Calculated properties

monoclinic HfO2 (P21/c), Sc on Hf's site next to Ti on Hf's site, charge 0, spin 1/2, about C1 symmetry, nucleus: Ti with 7 O at 1.82 to 2.36 Å, part of the defect, 4.23 Å from the atom with the most spin by PBEsol on HSE06 geometries (remark: a lower, rearranged state exists) → integrated spin magnetization in the atom's Voronoi volume -0.003 electrons
3C-SiC (F$\bar{4}$3m, #216), point defect Zn$_{\mathrm{Si}}$, 3C polytype, charge -1, spin 1/2, about C3v symmetry, nucleus: Si with 4 C at 1.86 to 1.90 Å, 1.86 Å from the atom with the most spin, mean of 3 alike by PBEsol on HSE06 geometries → integrated spin magnetization in the atom's Voronoi volume 0.008 electrons
InP (indium phosphide), point defect In$_{\mathrm{P}}$, charge +3, spin 1/2, about Cs symmetry, nucleus: P with 4 In at 2.49 to 2.57 Å, 4.51 Å from the atom with the most spin, mean of 2 alike by r2SCAN on HSE06 geometries (remark: this charge is never the stable one) → integrated spin magnetization in the atom's Voronoi volume 0.050 electrons
zircon-type HfSiO$_{4}$, La$_{\mathrm{Hf}}$-Si$_{\mathrm{Hf}}$, charge -2, spin 1/2, about C1 symmetry, nucleus: La with 8 O at 2.29 to 2.46 Å, part of the defect, 3.29 Å from the atom with the most spin by PBEsol on HSE06 geometries → integrated spin magnetization in the atom's Voronoi volume 0.004 electrons